DFT (LDA) gives a neutral Pb vacancy (4-fold site) in PtPb3Bi [P42/mnm] (40-atom cell) an electronic density of states near the Fermi level (within about 0.4 eV) of 0.457 states/eV per atom.
PET-OMat-S (machine-learned potential) gives a (10-10) slab of AuIn [No. 194] (11.2 Å thick) a surface formation energy of 0.45 J/m².